orthorhombic V2Pd3Au3 (Fmmm, no. 69) | HSE06 (remark: doubtful: it includes the strain energy of another functional's geometry) | ΔH_mix relative to VPd3 (Pm-3m) and VAu3 (Pm-3m): -90.78 meV/atom